At the DFT-PBEsol level, Cu on Nb's site in Nb in Im-3m (remark: this method makes the host too soft in shear; this method missed its lab check) shows a slope of the formation energy with tensile biaxial strain in the (110) plane of 31 meV/% and a slope of the formation energy with tensile strain under uniaxial stress along [100] of 20 meV/%.